We ran HSE on La3LuS6 (P3m1) and found that its effective mass of electrons is 0.59 mₑ.